the filling of voids (the only filling that fitted) run on cubic NbO (Pm-3m), element: Li finished: Li atoms taken up per formula unit = 0.33
the filling of voids (a learned potential's choice of filling) run on LiV₂O₄ spinel, element: Li finished: Li atoms taken up per formula unit = 1